Computed values

Q: What does a mean-field microkinetic model on rev-vdW-DF2 (worse than guessing on published processes) give for thermal atomic layer deposition of rhodium on Rh(100) with Rh(EtCp)(chd) as the precursor and H2O as the co-reactant (doses: 10 Pa for 2 s then 100 Pa for 10 s, with 5 s purges, chd: 1,3-cyclohexadiene) (remark: this model missed its lab check; the model has no sink for the precursor's carbon, so any that stays limits growth; no sign that the precursor is stable; saturation is unsure, as dense layers rebuild the surface; rests on which adsorbates are assumed to crowd each other; the precursor may go on decomposing, so the real window may end far lower; the film may be impure)?
A: The atomic layer deposition window, upper temperature (scanned 50–400 °C) is 400 °C.

Q: What does a mean-field microkinetic model on RPBE//rev-vdW-DF2 (worse than guessing on published processes) give for the CpIr(CO)2/purge/N2H4/purge sequence for thermal Ir ALD on Ir(100) (doses: 10 Pa for 2 s then 100 Pa for 10 s, with 5 s purges) (remark: this model missed its lab check; the precursor already loosens a ligand as it lands; the model has no sink for the precursor's carbon, so any that stays limits growth; no sign that the precursor is stable)?
A: The atomic layer deposition window, upper temperature (scanned 50–400 °C) is 400 °C.

Task: estimate the result of a mean-field microkinetic model on r2SCAN+rVV10//rev-vdW-DF2 (worse than guessing on published processes) for thermal ALD of Ni on Ni(111) from Ni(tmeda)Cl2, then O2, then H2 (doses: 10 Pa for 2 s then 100 Pa for 10 s then 100 Pa for 10 s, with 5 s purges, tmeda: tetramethylethylenediamine) (remark: this model missed its lab check; the model has no sink for the precursor's carbon, so any that stays limits growth; no sign that the precursor is stable; the precursor may be bound too weakly, as this method favours another spin).
Answer: atomic layer deposition window, upper temperature (scanned 50–400 °C) 400 °C